Computed values

DFT (PBEsol) predicts that Sr replacing Mo (Sr_Mo) in D019 Ir3Mo (site fraction 1/6) has a substitutional energy of 3.18 eV.

PET-OMat-S (machine-learned potential) gives Al replacing Si (Al_Si) (site 1 of 3) in GaSr4Si3 (space group No. 25) (site fraction 1/12) a substitutional energy of 0.50 eV.

vdW-DF2 gives Y replacing In (Y_In) in epsilon-diindium trisulfide (site fraction 1/12) (remark: doubtful: it includes the strain energy of another functional's geometry) a substitutional energy of -4.30 eV.

HSE06+D3(BJ) gives P replacing S (P_S) (site 4 of 6) in Sn3ZrS6Se2 (space group No. 156) (site fraction 1/18) a substitutional energy of 2.46 eV.

r2SCAN meta-GGA gives Mo substituting for Ti in TiS (space group P-6m2) (1 in 18) a substitutional energy of 2.42 eV.

DFT-LDA gives Sn substituting for Al (site 4 of 4) in CaMg3Al8 (space group P3m1) (1 in 24) (remark: doubtful: it includes the strain energy of another functional's geometry) a substitutional energy of 0.23 eV.

HSE06 hybrid DFT predicts that Co replacing Mn (Co_Mn) in Ni7Mn2Y3 (space group No. 12) (site fraction 1/6) (remark: doubtful: it includes the strain energy of another functional's geometry) has a substitutional energy of 0.01 eV.

r2SCAN meta-GGA predicts that Ag replacing Cu (Ag_Cu) in CuPt7 (space group No. 225) (site fraction 1/4) (remark: doubtful: it includes the strain energy of another functional's geometry) has a substitutional energy of 0.47 eV.